Simulation summary

With rVV10, we obtain for C12H8AuN5O3 (space group #5) ((001) in-plane biaxial strain of -0.75%) (remark: doubtful) a m_h* (harmonic average over directions) of 2.417 m₀. Calculations on NaO2Br (space group #15) with DFT-r2SCAN yield a m_h* (harmonic average over directions) of 3.715 m₀. Calculations on YTaO4 (yttrium orthotantalate) (space group #115) (pressurized to 2.5 GPa) with DFT-r2SCAN yield a m_h* (harmonic average over directions) of 1.366 m₀. With DFT (LDA), we obtain for ordered ZrSnS3.5Se0.5 (space group #156) a m_h* (harmonic average over directions) of 0.562 m₀. With r2SCAN+D4, we obtain for C7H4Cl2O (space group P21) (-1.5% biaxial strain in the (001) plane) (remark: doubtful) a m_h* (harmonic average over directions) of 2.744 m₀. With SCAN+rVV10, we obtain for Rb2AgLuF6 (space group #225) (remark: doubtful) a m_h* (harmonic average over directions) of 2.140 m₀. Calculations on Rb2Li2HfTe4 (space group #12) with DFT-r2SCAN (remark: doubtful) yield a m_h* (harmonic average over directions) of 0.431 m₀. With DFT-r2SCAN, we obtain for Cs2Sn2STe2 (space group #12) a m_h* (harmonic average over directions) of 0.179 m₀. With DFT-HSE06, we obtain for HfSeH2 (space group #160) (remark: doubtful) a m_h* (harmonic average over directions) of 0.665 m₀. With revTPSS, we obtain for ordered MoS0.25Se0.75Te (space group #8) ([010], [100] shear strain component = +2.4%) a m_h* (harmonic average over directions) of 1.713 m₀. Calculations on ZnIn4P4S (space group #160) with DFT-r2SCAN yield a m_h* (harmonic average over directions) of 0.228 m₀. With DFT-r2SCAN, we obtain for K4AuH3 (space group #69) (remark: doubtful) a m_h* (harmonic average over directions) of 1.058 m₀. Calculations on LuSeCl (space group #59) with DFT (LDA) (remark: doubtful) yield a m_h* (harmonic average over directions) of 0.534 m₀. With DFT-PBEsol, we obtain for Li3GaN2 (lithium gallium nitride) (space group #206) (-3% (110) biaxial strain, out-of-plane dimension fixed) a m_h* (harmonic average over directions) of 0.715 m₀, an elastic strain energy of 14.87 meV per atom and an average in-plane normal stress (+ tensile, − compressive) of -9.381 GPa. Calculations on In5GaAlP7 (space group #160) with DFT-PBEsol yield a m_h* (harmonic average over directions) of 0.178 m₀. Calculations on Mg2PbCl6 (space group #162) (+3% (0001) biaxial strain, out-of-plane dimension fixed) with DFT-HSE06 (remark: doubtful) yield a m_h* (harmonic average over directions) of 0.934 m₀. Calculations on C14H14Cl2N2O4Pt (space group C2/c) (at 4.5 GPa) with r2SCAN+D3(BJ) (remark: doubtful) yield a m_h* (harmonic average over directions) of 3.189 m₀. Calculations on ordered Mg0.5Cd0.25Zn0.25S (space group #156) ((0001) in-plane biaxial strain of -1.2%) with DFT (LDA) yield a m_h* (harmonic average over directions) of 0.594 m₀. Calculations on BaSc2HfO6 (space group #123) (same cell size and shape as BaAl2HfO6) with mBJ (remark: doubtful) yield a m_h* (harmonic average over directions) of 1.074 m₀. Calculations on C14H8O2 (space group #14) (pressurized to 1.5 GPa) with HSE06+D3 (remark: doubtful) yield a m_h* (harmonic average over directions) of 2.285 m₀. With rSCAN, we obtain for Ba3ZnO4 (space group #38) (remark: doubtful) a m_h* (harmonic average over directions) of 2.171 m₀. With DFT (LDA), we obtain for SnP2O6F2 (space group #147) (remark: doubtful) a m_h* (harmonic average over directions) of 3.735 m₀. Calculations on bismuthinite (bismuth trisulfide) (space group #62) ((100) in-plane biaxial strain of +3%) with r2SCAN+rVV10 yield a m_h* (harmonic average over directions) of 2.132 m₀. Calculations on Pb4SSeTe2 (space group Imma) (+1.5% shear strain between [010] and [001]) with DFT-PBEsol yield a m_h* (harmonic average over directions) of 0.102 m₀, an elastic strain energy of 0.344 meV per atom and a shearing stress (τ) of 0.245 GPa.